Computed values

OFR2 run on tetragonal Sr3Mg3CdLa (I4mm, #107) (remark: doubtful: it includes the strain energy of another functional's geometry) finished: alloy formation enthalpy from the P4/mmm parent compounds Sr3Mg4La and Sr3Cd4La = 4.978 meV/atom